Task: estimate the r2SCAN+rVV10 result for CsRb₂CaCl₅ [Immm, no. 71].
Answer: field gradient Vzz (Cs) 4.28 ×10²¹ V/m², field gradient's asymmetry (Cs) 0.63, quadrupole coupling size (Cs) 0.355 MHz, highest NQR line (Cs) 0.073 MHz, field gradient Vzz (Rb) -3.22 ×10²¹ V/m² and field gradient's asymmetry (Rb) 0.19

Q: What does DFT (r2SCAN) give for Y₂AgIn [P4/mmm, no. 123] (remark: metallic, and in good metals electrons carry most of the heat)?
A: The bulk over shear modulus is 2.16, the longitudinal sound speed is 4.08 km/s, the transverse sound speed is 2.18 km/s, the mean sound speed is 2.43 km/s, the Debye temperature is 246 K and the minimum lattice thermal conductivity is 0.54 W/(m K).

Task: estimate the r2SCAN+rVV10 result for La₃BiN [P6₃/mmc, no. 194].
Answer: states at the Fermi level per eV per atom of its element (La 5d) 0.84, states at the Fermi level per eV per atom of its element (La 4f) 0.097, states at the Fermi level per eV per atom of its element (Bi 6s) 0.010, states at the Fermi level per eV per atom of its element (Bi 6p) 0.11 and states at the Fermi level per eV per atom of its element (N 2p) 0.081

Q: What does r2SCAN+rVV10 give for the 119Sn Mössbauer spectrum of Sr3SnCl8 [I4/mmm]?
A: The isomer shift against CaSnO3 or SnO2 (Sn) is 4.40 mm/s, the quadrupole splitting (Sn) is -0.01 mm/s, the field gradient Vzz (Sn) is 0.062 ×10²¹ V/m² and the field gradient's asymmetry (Sn) is 0.00.

Q: What does r2SCAN+rVV10 give for C₁₆H₁₂N₆O₂ [P2₁/c, no. 14]?
A: The nearest neighbours (C–H) is 1.08 Å, the nearest neighbours (C–N) is 1.30 Å, the nearest neighbours (C–O) is 1.34 Å and the nearest neighbours (C–C) is 1.38 Å.

Q: What does DFT (r2SCAN) give for Mg3Ga4Al4 [Immm]?
A: The resistivity times mean free path along worst axis is 17.4 ×10⁻¹⁶ Ω m².

Q: What does DFT (r2SCAN) give for MoCrGaC [P63mc]?
A: The absorption of a small sphere in water (400 to 700 nm) is 11 μm²/μm³ and the absorption of a small sphere in water (700 to 1350 nm) is 4.0 μm²/μm³.

Task: estimate the DFT (r2SCAN) result for Ir-193 Mossbauer data on Ti₆Fe₅Ir [Immm, no. 71].
Answer: isomer shift against Ir metal (Ir) 2.28 mm/s